gas-phase reaction TiCl4 + cyclo[CH2SiH2CH2SiH2] → Ti(CH2SiH2CH2SiH2Cl)Cl3, second reactant: a molecular model of a carbosilane ring of two Si; surface modeled: a low-k organosilicate; transition-state theory with Eckart tunneling on ωB97M-V//ωB97X-D3(BJ) (remark: not checked against measurements; another of the model's groups binds in the highest saddle, which may lie too low); log10 of the per-collision reaction probability at 100 °C in the high-pressure limit -23.0; log10 of the per-collision reaction probability at 200 °C in the high-pressure limit -19.3; log10 of the per-collision reaction probability at 300 °C in the high-pressure limit -16.9; log10 of the per-collision reaction probability at 400 °C in the high-pressure limit -15.2
gas-phase reaction Si(CH3)3(NHSi(CH3)3) + Si(OH)(CH3)(OSiH3)2 → Si(CH3)(OSiH3)2(OSi(CH3)3) + Si(CH3)3(NH2), second reactant: a molecular model of a silanol beside a methyl; surface modeled: a low-k organosilicate; transition-state theory with Eckart tunneling on ωB97M-V//ωB97X-D3(BJ) (remark: not checked against measurements); log10 of the per-collision reaction probability at 100 °C in the high-pressure limit -17.4; log10 of the per-collision reaction probability at 200 °C in the high-pressure limit -15.6; log10 of the per-collision reaction probability at 300 °C in the high-pressure limit -14.5; log10 of the per-collision reaction probability at 400 °C in the high-pressure limit -13.7
gas-phase addition of NH3 to RuO4 to form RuO2(NH2O)(OH); transition-state theory with Eckart tunneling on ωB97M-V//ωB97X-D3(BJ) (remark: not checked against measurements; part of the path wasn't followed, so the barrier may be higher; may be far slower at low pressure); log10 of the per-collision reaction probability at 100 °C in the high-pressure limit -14.6; log10 of the per-collision reaction probability at 200 °C in the high-pressure limit -12.3; log10 of the per-collision reaction probability at 300 °C in the high-pressure limit -10.8; log10 of the per-collision reaction probability at 400 °C in the high-pressure limit -9.7
gas-phase abstraction Mo(PhEt)2 + H → Mo(cyclo[C(CHCH3)CHCHCHCHCH])(PhEt) + H2, PhEt: ethylbenzene; transition-state theory with Eckart tunneling on ωB97M-V//ωB97X-D3(BJ) (remark: not checked against measurements); log10 of the per-collision reaction probability at 100 °C in the high-pressure limit -5.1; log10 of the per-collision reaction probability at 200 °C in the high-pressure limit -4.4; log10 of the per-collision reaction probability at 300 °C in the high-pressure limit -4.0; log10 of the per-collision reaction probability at 400 °C in the high-pressure limit -3.6
MoCl5 + SiH2Cl2 → Mo(SiHCl2)Cl4 + HCl (silylation, gas phase); transition-state theory with Eckart tunneling on ωB97M-V//ωB97X-D3(BJ) (ωB97X-V for some structures) (remark: not checked against measurements); log10 of the per-collision reaction probability at 100 °C in the high-pressure limit -18.5; log10 of the per-collision reaction probability at 200 °C in the high-pressure limit -15.8; log10 of the per-collision reaction probability at 300 °C in the high-pressure limit -14.0; log10 of the per-collision reaction probability at 400 °C in the high-pressure limit -12.7
MoO2I2 + HCl → MoO2ClI + HI (gas-phase protonolysis); transition-state theory with Eckart tunneling on ωB97M-V//ωB97X-D3(BJ) (remark: this method missed its lab check on rates); log10 of the per-collision reaction probability at 100 °C in the high-pressure limit -12.8; log10 of the per-collision reaction probability at 200 °C in the high-pressure limit -10.9; log10 of the per-collision reaction probability at 300 °C in the high-pressure limit -9.7; log10 of the per-collision reaction probability at 400 °C in the high-pressure limit -8.8
bare Mo(110), reaction MoO2Cl2 → MoO2Cl* + Cl* at a full inhibitor layer of 2,2,6,6-tetramethyl-3,5-heptanedione (enol) (bound by Hthd → C11H19O2* + ½ H2; 1.3 per nm²), less one molecule per cell,, 1.54 nm² cell, gas at 10 Pa; transition-state theory on r2SCAN+rVV10 (remark: not checked against measurements; an upper limit; with estimated vibrations); log10 of the reactive sticking coefficient at 400 °C 0.0
SiH3N(CH2)(CH3) + H2 abstraction channel of the gas-phase H + SiH3N(CH3)2 reaction; transition-state theory with Eckart tunneling on ωB97M-V//ωB97X-D3(BJ); log10 of the per-collision reaction probability at 100 °C in the high-pressure limit -4.1; log10 of the per-collision reaction probability at 200 °C in the high-pressure limit -3.7; log10 of the per-collision reaction probability at 300 °C in the high-pressure limit -3.4; log10 of the per-collision reaction probability at 400 °C in the high-pressure limit -3.2
gas-phase ligand exchange Ti(N(CH3)2)4 + SiH2Cl2 → Ti(N(CH3)2)3Cl + SiH2ClN(CH3)2; transition-state theory with Eckart tunneling on ωB97M-V//ωB97X-D3(BJ) (remark: not checked against measurements; overstated, as the saddle lies below the reactants); log10 of the per-collision reaction probability at 100 °C in the high-pressure limit -7.9; log10 of the per-collision reaction probability at 200 °C in the high-pressure limit -7.8; log10 of the per-collision reaction probability at 300 °C in the high-pressure limit -7.7; log10 of the per-collision reaction probability at 400 °C in the high-pressure limit -7.6
gas-phase abstraction Si(CH3)3(N(CH3)2) + CH3 → Si(CH3)3(N(CH2)(CH3)) + CH4; transition-state theory with Eckart tunneling on ωB97M-V//ωB97X-D3(BJ); log10 of the per-collision reaction probability at 100 °C in the high-pressure limit -8.0; log10 of the per-collision reaction probability at 200 °C in the high-pressure limit -7.2; log10 of the per-collision reaction probability at 300 °C in the high-pressure limit -6.6; log10 of the per-collision reaction probability at 400 °C in the high-pressure limit -6.2
the gas-phase reaction SiCl3(CH2CH2CH3) + Si(OH)(OSiH3)3 → SiCl2(OH)(CH2CH2CH3) + SiCl(OSiH3)3, second reactant: a molecular model of a lone silanol; surface modeled: silica; transition-state theory with Eckart tunneling on ωB97M-V//ωB97X-D3(BJ) (remark: not checked against measurements; part of the path wasn't followed, so the barrier may be higher; a lower saddle may exist); log10 of the per-collision reaction probability at 100 °C in the high-pressure limit -19.5; log10 of the per-collision reaction probability at 200 °C in the high-pressure limit -17.2; log10 of the per-collision reaction probability at 300 °C in the high-pressure limit -15.6; log10 of the per-collision reaction probability at 400 °C in the high-pressure limit -14.5
gas-phase oxidative-addition pathway from CuI + H2 to CuH2I; transition-state theory with Eckart tunneling on ωB97M-V//ωB97X-D3(BJ) (remark: this method missed its lab check on rates; needs a change of spin, so may be far slower; may be far slower at low pressure; a path in another spin may be far faster); log10 of the reactive fraction of collisions (spin-triplet route, 100 °C, infinite-pressure limit) -47.3; log10 of the reactive fraction of collisions (spin-triplet route, 200 °C, infinite-pressure limit) -37.7; log10 of the reactive fraction of collisions (spin-triplet route, 300 °C, infinite-pressure limit) -31.3; log10 of the reactive fraction of collisions (spin-triplet route, 400 °C, infinite-pressure limit) -26.9